## VSb2 (space group Fddd)
DFT (r2SCAN) results
formation energy per atom: 0.0 eV atom⁻¹

## Rb3Np3SnS8 (space group R-3m)
r²SCAN+rVV10 results
Rb 4p orbital occupancy per atom: 6.0
normalized first moment of the occupied Rb 4p projected density of states about the VBM: -11.54 eV
Np 6d orbital occupancy per atom: 2.0
Np 5f orbital occupancy per atom: 4.1
normalized first moment of the occupied Np 5f projected density of states about the VBM: -0.75 eV
Sn 5s orbital occupancy per atom: 1.5

## MnFe (space group Pmmn)
DFT (r2SCAN) results
elastic constant C11: 163 GPa
elastic constant C12: 115 GPa
elastic constant C13: 71.5 GPa
elastic constant C22: 254 GPa
elastic constant C23: 15.6 GPa
elastic constant C33: 262 GPa

## NiIrB (space group Fdd2)
DFT (r2SCAN) results
elastic constant C11: 387 GPa
elastic constant C12: 142 GPa
elastic constant C13: 226 GPa
elastic constant C22: 316 GPa
elastic constant C23: 161 GPa
elastic constant C33: 387 GPa

## PbAlF5 (space group I4/m)
hybrid DFT (HSE06) results
calculated smallest direct gap: 7.01 eV
calculated band gap with SOC: 6.31 eV
calculated smallest direct gap including spin–orbit coupling (SOC): 6.46 eV

## Ni6GaSn (space group P4/mmm)
DFT (r2SCAN) results
formation energy per atom: -0.2 eV atom⁻¹

## K2CdZn2S4 (space group C2/m)
DFT (r2SCAN) results
E above hull: 9 meV/atom
atomization energy per atom: 3.05 eV atom⁻¹
calculated density: 3.59 g cm⁻³

## CsK2AgCl4 (space group Cmcm)
r²SCAN+rVV10 results
hole effective mass along the a axis: 2.1 mₑ
hole eff. mass (c direction): 3.7 mₑ